Calculated properties

We ran r2SCAN on Fe₄BiAs₁₂ [Im3̄, #204] and found that its net magnetic moment μ is 0.00 μB/atom. We ran r2SCAN+U shifted to the HSE06 gap on Li₄MnV₃(PO₄)₄ [Pm, #6] and found that its index of refraction along b at a wavelength of 589 nm is 1.71, its 589 nm refractive index for polarization 7° off the c-axis is 1.72 and its refractive index nearly perpendicular to (100) at a wavelength of 589 nm is 1.73.